| formula | system | functional | remark | stretched Mo-C bond length in the TS geometry (bond breaking) [Å] | rigid-slab imaginary frequency at the first-order saddle point, given as a positive number [cm⁻¹] | net Bader charge of the adsorbate at the transition state [e] | change in forward activation energy on including zero-point energy [eV] |
|---|---|---|---|---|---|---|---|
| reaction MoCp2Cl2* → MoCpCl2* + (Cp)* on Mo(110) precovered with 11.4 H per nm² | slab area 1.75 × 10⁻¹⁴ cm² per cell | rev-vdW-DF2 | DFT didn't follow the whole path | 2.31 | 132 | -0.61 | -0.05 |